Calculations on CoRuZrP2 (I-4m2) with PET-OMat-S (machine-learned potential) yield an E_f of -0.86 eV per atom.

With LAK, we obtain for Sr2RbCsAs2 (P4mm) an electron effective mass of 0.26 m0.